Computed values

formula & system & method & remark & thermodynamic transition level ε(+2/+1) relative to the valence band maximum of amorphous InGaZnO$_4$ [eV] \\
\hline
N_O near the a-SiO$_2$/a-InGaZnO$_4$ interface & 2-coordinated site (all Si) in amorphous SiO$_2$, 5.5 Å away from interface 1 & HISS & one site in one model; a metastable level in HSE06; not converged with the cell's size; the same calculation in HSE06 missed its lab check & 2.25 \\